Fe3Ni13 in P-6m2, Co substituting for Ni (next to 12 Ni), 1 in 39 by r²SCAN => density of states N(E) averaged over approximately E_F ± 0.4 eV 0.779 states/eV per atom, spin polarisation near the Fermi level -63.59 %, net magnetic moment of the simulation cell (spin only) 55.85 Bohr magnetons, maximum atom-resolved spin moment 3.111 Bohr magnetons
CuAgCdGeS2Se2 in C2 by PET-OMat-S (machine-learned potential) => mean atomic volume 23.6 Å^3/atom
Mo2BaF8 in #71, (010) surface, 4.2 Å film by HSE06 (remark: not the ground state) => surface energy γ 0.07 J m-2
GaRhIrTi in #119, neutral gallium vacancy defect, 32-atom cell, from the pure elements by r2SCAN+SOC (remark: doubtful: it includes the strain energy of another functional's geometry) => defect formation enthalpy ΔH_f 2.84 eV